When Ca on Ga's site next to Zn on Ga's site in β-Ga2O3 [C2/m] (charge -1, spin 1/2, on the Ga site with 4 O at a mean 1.84 Å and the Ga site with 6 O at a mean 2.00 Å, about C1 symmetry, nucleus: O with 3 Ga at 1.87 to 2.00 Å, 2.5 Å from the atom with the most spin) is calculated with HSE, the Fermi contact hyperfine coupling a<sub>iso</sub> of ¹⁷O is -34.1 MHz, the ¹⁷O dipolar hyperfine coupling T (A∥ = a<sub>iso</sub> + 2T) is -22.1 MHz, the ¹⁷O quadrupole coupling constant is 3.50 MHz, the nuclear quadrupole coupling asymmetry η is 0.02, the Voronoi spin population of the atom is 0.126 electrons and the atomic s spin population ρ<sub>s</sub> (PAW sphere) is 0.005 electrons.
When a polar o-phase (Pca21) Hf<sub>0.5</sub>Zr<sub>0.5</sub>O<sub>2</sub> (001) film with 6 layers of metal ions and vacuum on both sides (polar c axis, alternate Hf and Zr layers, 1 × 2 in-plane cell, OH⁻/H⁺ passivation (2 of each, OH⁻ on the positive face, H⁺ on the negative face), 2 Sc-for-Hf substitution and 1 O vacancy per 53 Å² cell, dopants in the outermost cation plane at the positive face) is calculated with one-shot HSE06 on r2SCAN+rVV10 orbitals and geometries (remark: not checked against measurements; includes a lasting rearrangement of the host; sensitive to the arrangement of H; the k-mesh can miss a band edge), the IE (positive polar face) is 7.70 eV, the ionization energy (IE) at the face with negative polarization charge is 6.39 eV, the EA of the positively polarized surface is 2.62 eV, the electron affinity (negative polarization face) is 1.32 eV and the calculated energy gap (counting any surface states) is 5.08 eV.
We ran HSE06-D3(BJ)//r2SCAN+rVV10 on the reaction O-GaEt2* + NH2 → O-GaEt(CH2CH2)* + NH3 (hydrogen abstraction by a radical; following O-H* + GaEt3 → O-GaEt2* + C2H6; the grafted Ga is bonded to one O and one OH of the surface) on hydroxylated α-cristobalite SiO<sub>2</sub>(101) (single silanols, 4.9 OH/nm²) (1.63 nm² supercell) and found that its calculated band gap of the thin slab before the reaction step (surface states included) is 5.45 eV, its vacuum-aligned highest occupied eigenvalue of the initial slab is -6.72 eV, its vacuum-aligned lowest empty level of the slab before the surface reaction is -1.28 eV, its calculated thin-slab band gap including surface states at the transition state is 2.71 eV, its calculated electronic gap of the thin slab model with its surface states following the reaction and release of any volatile product is 3.02 eV and its highest occupied level of the slab relative to the vacuum level after the reaction and removal of any gaseous product is -4.64 eV.
When the gas-phase protolysis Al(CH3)(NH2)2 + NH3 → Al(NH2)3 + CH4 is calculated with r2SCAN-D4//ωB97X-D3(BJ), the enthalpy change from reactants to products at 298 K is -84.0 kJ mol⁻¹.